Fe₇Co (space group R3̄m, no. 166), neutral missing Fe atom (site 3 of 4), 32-atom cell / GGA-PBEsol / density of states within about 0.4 eV of the Fermi level: 0.911 states/eV per atom / spin polarisation near the Fermi level: 18.86 % / net spin moment of the cell: 68.4 μB / largest spin moment on one atom: 2.599 μB